First-principles data

| Compound | Space group | Theory | Remark | net magnetization [μB/atom] |
|---|---|---|---|---|
| LiBaInAs2 | I-4m2 | HSEsol | - | 0.00 |
| B9P11 | Pm | r²SCAN+rVV10 | - | 0.00 |
| Ca2Ni5O12 | P-1 | DFT-PBEsol | - | 0.00 |
| Cs4TcAg3P4 | P-43m | DFT-r2SCAN | - | 0.00 |
| LiLa2TaO6 | P21/c | DFT-r2SCAN | - | 0.00 |
| CsMn2P2 (cesium manganese phosphide) | I4/mmm | r²SCAN+rVV10 | - | 0.00 |
| MnVO3 (manganese vanadium oxide) | R-3 | r²SCAN+rVV10 | - | 0.00 |
| double perovskite Sr2NiReO6 | - | r²SCAN+U | the magnetic order is undecided | 0.30 |
| Ba2MgTeO6 | Fm-3m | DFT-HSE06 | - | 0.00 |
| RbAg2VS4 (rubidium silver vanadium sulfide) | I-42m | r²SCAN+rVV10 | - | 0.00 |
| BaZn2Ge2 (barium zinc germanide) | I4/mmm | DFT-r2SCAN | - | 0.00 |
| Ba4ZrSnO8 (barium zirconium tin oxide) | Cmmm | DFT-r2SCAN | - | 0.00 |